First-principles data

compound & space group & theory & formation energy from the elements [eV atom⁻¹] \\
\hline
Zr4N5 & C2/m & PBEsol & -1.75 \\
PdLiNaH6 & F-43m & r2SCAN+rVV10 & -0.23 \\
PtMgH & P4/mmm & r2SCAN & -0.56 \\
Sc2AlSi2 & P4/mbm & PBEsol & -0.78 \\